Calculated properties

Sc3InN4 (space group Cmmm, no. 65), neutral vacant nitrogen site (site 1 of 4), supercell size: 32 atoms, reference: pure elements by r2SCAN → formation enthalpy 2.9 eV
Ti3NbGe8 (space group C222, no. 21), neutral vacant germanium site (next to 5 Ge, 1 Nb and 4 Ti), supercell size: 24 atoms, reference: pure elements by LDA (remark: doubtful: it includes the strain energy of another functional's geometry) → formation enthalpy 2.1 eV
Nb3W(0001) surface (space group R-3m, no. 166), 4.6 Å thick film by r2SCAN → surface energy 2.8 J/m2
Pd5Zn2Al (space group I4/mmm, no. 139) by PET-OMat-S (machine-learned potential) → Hill shear modulus 49.39 GPa, E_VRH 133.5 GPa, single-crystal elastic constant C11 204.2 GPa, single-crystal elastic constant C12 108.7 GPa, single-crystal elastic constant C13 136.5 GPa, single-crystal elastic constant C33 173.8 GPa
CoTcCl6 (space group P-31m) by r2SCAN+rVV10 → highest spin moment of any atom 2.539 μB
MgHg2Zn2Te5 (space group R3m, no. 160) by r2SCAN+SOC → hole effective mass mh* harmonically averaged over directions 0.092 m0
HgZn3S3Se (space group R3m, no. 160) by ωB97X → calculated largest energy gap near the Fermi level 6.385 eV, calculated gap between the highest occupied and lowest unoccupied levels 6.385 eV
PdZrWSe6, atomically thin sheet by mBEEF (remark: doubtful) → workfunction 5.8 eV
Hf4ZnN2S (space group P-6m2, no. 187), neutral native nitrogen interstitial, supercell size: 32 atoms, reference: pure elements by LDA (remark: doubtful: it includes the strain energy of another functional's geometry) → formation enthalpy -1.5 eV
Bi2SbTe(10-10) surface (space group R-3m, no. 166), 8.0 Å thick film by MS0 (remark: doubtful: it includes the strain energy of another functional's geometry) → surface energy 0.4 J/m2
Ir3Pt(110) surface (space group P4/mmm, no. 123), 9.6 Å thick film by r2SCAN → workfunction 5.6 eV
GaTaO4(010) surface (space group Pna2_1, no. 33), 9.3 Å thick film by PBEsol → surface energy 1.7 J/m2
Cu2Zn3(100) surface (space group Fdd2, no. 43), 4.3 Å thick film by BEEF-vdW (remark: doubtful) → density of states N(E) averaged over approximately EF ± 0.2 eV 0.319 states/eV per atom
VMn3Te8 (space group R-3m), sheet, 1 layer by HISS → total magnetic moment per atom 0.9 μB per atom
Sb2CrS6 (space group P-1, no. 2), substitutional phosphorus impurity at the sulfur site (next to 1 Cr and 2 Sb), substitution level 1/24 by HSE06 → net μ_spin per cell 9.97 μB, highest spin moment of any atom 3.007 μB
TlAlMo2O8 (space group P-3m1), neutral Tl interstitial, 36-atom cell by AM05 → net μ_spin per cell 0.989 μB, highest spin moment of any atom 0.145 μB
Pb4GeTe5 (space group I4, no. 79) by HSE06 → calculated minimum direct band gap 1.274 eV
AgCu2I4 (space group C2, no. 5) by r2SCAN → a-axis length 8.737 angstrom, lattice parameter b 11.90 angstrom, unit-cell edge length c 6.178 angstrom, volumetric mass density 5.430 g/cm3, ⟨dNN⟩ 2.614 angstrom, average bond length from Cu to its 4 closest atoms 2.585 angstrom
PtPd2Ag3 (space group P-3m1, no. 164), neutral platinum antisite on the silver site, periodic cell with 36 atoms by r2SCAN → density of states N(E) averaged over approximately EF ± 0.4 eV 0.673 states/eV per atom
Zr6VGa2(10-10) surface (space group P-62m, no. 189), 19.6 Å thick film by WC (remark: doubtful: it includes the strain energy of another functional's geometry) → surface energy 1.8 J/m2
Ge2Si5C (space group Amm2, no. 38), neutral hydrogen at an interstitial site, supercell size: 32 atoms, reference: pure elements by PBEsol → formation enthalpy -1.1 eV
TiNb8 (space group I4/mmm, no. 139), substitutional tantalum impurity at the niobium site (next to 6 Nb and 2 Ti), substitution level 1/24 by HSE06 → density of states N(E) averaged over approximately EF ± 0.4 eV 1.172 states/eV per atom
BaSiTe3 (space group P-1, no. 2) by HSE06 → calculated E_gap 1.4 eV
scheelite LuVO4, substitutional germanium impurity at the oxygen site, substitution level 1/16 by PBEsol+U (remark: doubtful: differences from other cells or methods may come from unequal k-meshes, smearings or other settings) → highest spin moment of any atom 1.827 μB
Ta2Nb3Ru5 (space group P2/m, no. 10), neutral vacant tantalum site, periodic cell with 30 atoms by PBEsol → density of states N(E) averaged over approximately EF ± 0.4 eV 0.739 states/eV per atom
Ti2GaC MAX phase (space group P63/mmc), Mg substituting for Ti, 1 in 16 by HSE06 → density of states N(E) averaged over approximately EF ± 0.4 eV 0.290 states/eV per atom
Au6Sn2Bi (space group C2/c), Sb substituting for Bi, 1 in 4 by HSE12 → density of states N(E) averaged over approximately EF ± 0.4 eV 0.295 states/eV per atom
Mg3Pd (space group P63/mmc), (11-20) surface, 6.9 Å film by r2SCAN → surface energy 0.9 J/m2
W2RuIr (space group C2/m, no. 12) by MS-B86bl → density of states N(E) averaged over approximately EF ± 0.4 eV 0.846 states/eV per atom
Sr3Mg2 (space group P4/mmm, no. 123), neutral vacant strontium site (site 1 of 4), supercell size: 40 atoms, chemical potential limit: Mg-rich by r2SCAN (remark: doubtful) → formation enthalpy 1.5 eV
SrLaTi2O6 (space group P4/mmm, no. 123) by SevenNet-0 (machine-learned potential) → volume 12 A^3/atom
Cu4Hg2Si2S4TeSe3 (space group P1, no. 1) by r2SCAN → ΔE_mix vs. C2 Cu2HgSiS2Se2 and C2 Cu2HgSiS2Te2 5.524 meV/atom